First-principles data

crystal; space group; case; functional; remark; result
BaRu2As2; I4/mmm; at 20 GPa; PBEsol; -; "unit-cell parameter a 4.075 Å; unit cell dimension c 10.41 Å; density ρ 9.400 g cm⁻³; mean NN distance 2.534 Å"
Li3AuBr4; I4/mmm; -; PBE; -; V/N 23 A^3/atom
As4Se3S3; -; sheet, +4% uniaxial strain along a shortest lattice vector, other dimensions held; PBEsol; doubtful; EA 3.7 eV
monoclinic HgZn7Se4S4; Pm; -; PBE; -; "minimum first-shell distance around Se 2.462 Å; largest Se–ligand distance in the first coordination shell 2.654 Å"
monoclinic calcium indium carbide CaIn2C2; P2/m; -; r2SCAN; -; V/N 18 A^3/atom
tin sulfide SnS2; -; freestanding sheet, +2% biaxial strain in its plane; MACE-MPA-0 (machine-learned potential); -; "E(ε) − E(0) 8.977 meV atom⁻¹; average in-plane stress (tensile positive) 1.707 N/m"
tetragonal Ru-Pt-Ag-Al compound Ru2PtAgAl; I4mm; on the lattice of Ru2PtCuAl; r2SCAN; -; calculated band-gap energy 0.0 eV
cubic Ta-Mn-Rh-Al compound TaMnRhAl; F-43m; -; PBE; -; "Hill-averaged Poisson ratio 0.276; polycrystalline P-wave velocity 5.883 km s⁻¹; transverse sound velocity vt of the polycrystalline aggregate 3.271 km s⁻¹; Debye temperature from elastic wave velocities 448.5 K"
CdZnSnO4; Pmc21; at 16 GPa; HSE06; -; calculated min. direct gap 2.641 eV
orthorhombic Ge2ZrHfO6; Pmm2; -; SevenNet-0 (machine-learned potential); -; ΔEf -2.3 eV per atom
SnPbO2; Cm; -; rev-vdW-DF2; -; V/N 19 A^3/atom
PdRuCo8; P2/m; -3% biaxial strain in the (010) plane; rev-vdW-DF2; -; net magnetization 1.2 μ_B/atom